ωB97M-V//ωB97X-D3(BJ) gives the gas-phase oxidative addition of HCl to Ir(Me-amd)(CO)2 to give IrH(Me-amd)Cl(CO)2 (Me-amd: N,N'-dimethylacetamidinate) (remark: this method missed its lab check on transition metals' reaction enthalpies; the path may end in a higher isomer of the product) a free enthalpy of reaction Δ_rG at 100 °C and 1 bar of -19.7 kJ/mol, a free enthalpy of reaction Δ_rG at 200 °C and 1 bar of -3.8 kJ/mol, a free enthalpy of reaction Δ_rG at 300 °C and 1 bar of 12.0 kJ/mol and a free enthalpy of reaction Δ_rG at 400 °C and 1 bar of 27.6 kJ/mol.